DFT results

We ran r²SCAN on Cs$_2$Zn$_2$ZrSe$_4$S [No. 12] and found that its ΔE$_f$ is -1.31 eV per atom. When Co$_2$IrPt [No. 51] is calculated with r²SCAN, the ΔE$_f$ is -0.04 eV per atom.